PET-OMat-S (machine-learned potential) run on NiPtPdCu [F-43m] finished: lowest zone-center optical phonon frequency (negative if imaginary) = 127.8 cm^-1
PET-OMat-S (machine-learned potential) run on rhombohedral AgCo₃TaTi [R3m] finished: lowest zone-center optical phonon frequency (negative if imaginary) = -65.83 cm^-1